First-principles data

In2AlGa5P6Bi2 (Pm) by LDA (remark: doubtful: it includes the strain energy of another functional's geometry) → ΔEf -0.16 eV atom⁻¹
SrNiIn (Pnma) by HSE06 (remark: doubtful: it includes the strain energy of another functional's geometry) → ΔEf -0.25 eV atom⁻¹
RuCo5Cu2 (P-6m2) by MACE-MPA-0 (machine-learned potential) → ΔEf 0.12 eV atom⁻¹
Hg2Cd3Se4Te (Imm2) by PBEsol (remark: doubtful: it includes the strain energy of another functional's geometry) → ΔEf -0.40 eV atom⁻¹
NaLuRhSb (P-42m) by HSE06 (remark: doubtful: it includes the strain energy of another functional's geometry) → ΔEf -0.57 eV atom⁻¹
C6H8N2O2 (P21/c) by r2SCAN+D3(BJ) → ΔEf -0.14 eV atom⁻¹
Cs2SrBe2F8 (R-3m) by PBEsol → ΔEf -3.28 eV atom⁻¹
Y2Mn3OsSi4 (P-4m2) by HSE06 (remark: doubtful) → ΔEf -0.63 eV atom⁻¹
Pb2YSbO6 (Fm-3m) by MACE-MPA-0 (machine-learned potential) → ΔEf -1.99 eV atom⁻¹
cesium magnesium fluoride (CsMgF3) (Pm-3m), initial space group I4/mcm by r2SCAN+D3(BJ)-ATM → ΔEf -3.49 eV atom⁻¹
Ruddlesden–Popper potassium tetrafluoronickelate by PBEsol (remark: not the ground state) → ΔEf -2.34 eV atom⁻¹
BaNiS3 (P63/mmc) by PBEsol → ΔEf -1.00 eV atom⁻¹